{"formula": "CH3N(CH3)CH2C(CH2)O adsorbed on Cu(111)", "xc": "rev-vdW-DF2", "shortest bond from adsorbate C to surface Cu [Å]": 2.23, "shortest bond from adsorbate O to surface Cu [Å]": 2.09, "shortest bond from adsorbate N to surface Cu [Å]": 2.23, "longest C-C bond length within the adsorbate [Å]": 1.52, "C-O bond length within the adsorbate [Å]": 1.30, "C-N bond length within the adsorbate [Å]": 1.48}